Calculated properties

[r2SCAN] diamond cubic Si (Fd-3m, No. 227), nearest-neighbor Sn_{Si}–Li_{i} pair, q = +1, C2v: mean distance from Li to 4 Si neighbours (for the defect's Li, 64-site cell, one k-point) = 2.458 Å, net spin moment = 0 μB